{"compound": "amorphous Si36N22C28H54 (SiCN:H, [H] = 39 at.%)", "system": "reaction Si-C + NH3 → Si-NH2 + H-C of one molecule with one Si-C bond, product geometry, one site chosen for a low TS energy (before reaction: bond length 1.92 Å, Si under attack bound to 2 N and 2 C, departing C bound to 1 H and 3 Si at 93°, 102° and 146° from the bond)", "method": "r2SCAN+rVV10", "remark": "the glass is a bond-switching model", "attacked-Si Bader charge [e]": 2.98, "net atomic charge of the leaving C from Bader analysis [e]": -1.49, "Bader charge of the molecule-derived N [e]": -1.59, "Bader charge q(H) of the transferred atom [e]": 0.04}
{"compound": "porous organosilicate glass (SiCOH) with two methyl groups to three Si (modelled as Si27C18O45H54)", "system": "reaction Si-CH3 + NH3 → Si-NH2 + CH4 of one molecule with one Si-CH3 bond, at one 1.84 Å bond picked as typical, with the attacked Si bonded to 3 O and 1 C, and the leaving C to 3 H and 1 Si at angles of 111°, 111° and 112° to the bond, at the transition state", "method": "r2SCAN+rVV10", "remark": "the glass is a bond-switching model", "attacked-Si Bader charge [e]": 3.18, "net atomic charge of the leaving C from Bader analysis [e]": -0.44, "Bader charge of the molecule-derived N [e]": -1.49, "Bader charge q(H) of the transferred atom [e]": 0.47}